crystal, space group, functional, bulk modulus B0 [GPa]
InCu3, "P63/mmc, hexagonal", DFT (r2SCAN), 124